Calculated properties

Calculations on the (010) surface of Ga2AlN3 in Imm2 (4.8 Å film) with PBE yield a surface energy per unit area of 1.81 J m-2.